r²SCAN predicts that NaPb$_{2}$OsO$_{6}$ (No. 14) has a d$_{NN}$(Os–O) of 1.88 Å, a d$_{NN}$(Na–O) of 2.33 Å and a d$_{NN}$(Pb–O) of 2.39 Å. r²SCAN gives MgPd$_{12}$In$_{3}$ (No. 123) a lightness (L*) of 85, an a* (CIELAB colour) of -2, a b* of 4 and a C*$_{ab}$ of 4.